Calculated properties

According to HSE06, Zn$_4$PSeSBr (I$\bar{4}$, tetragonal) has a theoretical electronic band gap of 2.63 eV. According to HSE06+D3, keutschite (AgCu$_2$AsS$_4$) has a magnetic moment per atom of 0.00 μ_B/atom. According to HSE06, silver(II) disulfate (AgS$_2$O$_7$) (C2/c, monoclinic) has a theoretical electronic band gap of 2.20 eV. According to HSE06, ordered In$_{0.125}$Al$_{0.875}$N (Cm, monoclinic) has a theoretical band gap with SOC of 4.52 eV. At the r²SCAN level, Ba$_4$Sn$_2$RuO$_{10}$ (I4/mmm, tetragonal) shows a shear modulus μ of 74 GPa and a modulus of elasticity of 188 GPa. According to r²SCAN, Pd$_5$AuSn$_2$ (Cmmm, orthorhombic) has a mass density of 12.23 g/cm^3, an energy relative to the most stable decomposition products of 16 meV per atom, a cohesive energy per atom of 4.24 eV/atom and a DOS(E$_F$) of 0.39 per eV per atom. According to r²SCAN, Fe$_4$GeAs (P$\bar{6}$2m, hexagonal) has a heat of formation of 0.04 eV/atom. At the GGA-PBEsol level, alpha-lithium aluminum oxide (R$\bar{3}$m, rhombohedral) shows a shear modulus μ of 108 GPa and a modulus of elasticity of 260 GPa. According to r2SCANh, Sr$_3$Bi$_2$Al$_2$O$_3$ (P6$_3$, hexagonal) has a magnetic moment per atom of 0.00 μ_B/atom. At the r2SCAN+D4 level, a (101)-oriented surface of antimony selenobromide (SbSeBr) (P2$_1$/m, monoclinic) shows a specific surface energy of 0.16 J m-2. At the r²SCAN level, KZr2NiIr3PdAl2SbAs (P3m1) shows a mass density of 8.92 g/cm^3, a cohesive energy per atom of 5.42 eV/atom and a DOS(E$_F$) of 0.327 per eV per atom. According to r²SCAN, a (001)-oriented surface of Y$_3$BiO$_6$ (P$\bar{1}$, triclinic) (remark: with the H2O split) has an E$_{ad}$ for H$_2$O adsorption of -1.07 eV. According to r2SCAN+rVV10, Ge$_2$WN$_4$ (P6$_3$/mmc, hexagonal) has a heat of formation of -0.41 eV/atom. At the HSE06 level, Tl2WO4 (Pnma) shows a theoretical electronic band gap of 4.42 eV. According to r2SCAN+rVV10, Pd$_{37}$Se$_6$ (Amm2, orthorhombic) (remark: the magnetic order is undecided) has a magnetic moment per atom of 0.18 μ_B/atom. According to HSE06, BiAlS$_3$ (P2$_1$/m, monoclinic) has a theoretical E$_g$^dir of 2.99 eV and a theoretical band gap with SOC of 2.29 eV. At the HSE06 level, Hf$_7$AsO$_{16}$ (P1, triclinic) shows a theoretical electronic band gap of 4.13 eV. According to r²SCAN, Ac$_2$PS (R$\bar{3}$m, rhombohedral) has a shear modulus μ of 41 GPa and a modulus of elasticity of 104 GPa. At the r2SCAN+rVV10 level, a neutral missing copper atom (V$_{Cu}$) in Rb$_2$CuNbTe$_4$ (Fddd, orthorhombic) (at the Cu-rich extreme) shows a ΔE$_f$ of 1.10 eV. At the r2SCAN+rVV10 level, Ag$_{12}$Cd$_5$AlSn$_5$MoTe$_{12}$Se$_{12}$ (C2, monoclinic) (remark: the magnetic order is undecided) shows a maximum local moment m$_{max}$ of 0.72 μ_B, a μ$_{0M}$ of 0.01 T and an energy of the lowest non-ferromagnetic order relative to the ferromagnetic state of -1 meV per magnetic atom. At the r²SCAN level, Ta4Ni2Rh7Pt7 (P4/mmm) shows a theoretical electronic band gap of 0.00 eV. At the r²SCAN level, MgFeIr$_2$ (Fm$\bar{3}$m, cubic) shows a mass density of 13.83 g/cm^3, an energy relative to the most stable decomposition products of 16 meV per atom, a cohesive energy per atom of 5.44 eV/atom and a DOS(E$_F$) of 0.32 per eV per atom. According to r²SCAN, GdMg$_{11}$FeSi$_{11}$O$_{36}$ (Pm, monoclinic) has a bulk modulus K of 209 GPa. At the r²SCAN level, the (001) surface of Ta3Au4 (I4/mmm) shows an electron work function of 4.35 eV. According to r2SCAN+rVV10, CsZr$_3$N$_4$ (R$\bar{3}$m, rhombohedral) has a magnetic moment per atom of 0.00 μ_B/atom. According to HSE06, AgScS$_2$ (Pnma, orthorhombic) has a theoretical electronic band gap of 2.36 eV. At the r²SCAN level, Ca2RhCu3 (R-3m) shows a bulk modulus K of 90 GPa. At the r²SCAN level, Na$_2$Mg$_5$HfTa$_4$Ru$_4$ (P4mm, tetragonal) shows a magnetic moment per atom of 0.00 μ_B/atom. At the HSE06 level, CaZnPbAs$_2$ (R3m, rhombohedral) shows a theoretical electronic band gap of 0.87 eV. At the HSE06 level, LiSc12(NH)(NH2)5F30 (P1) shows a theoretical electronic band gap of 5.12 eV. According to r2SCAN+U, Mg$_3$RhW$_4$O$_{16}$ (P$\bar{1}$, triclinic) has a volume of 11.0 Å^3/atom. At the HSE06 level, Ca$_2$Hf$_3$O$_8$ (C2/m, monoclinic) shows a heat of formation of -3.46 eV/atom.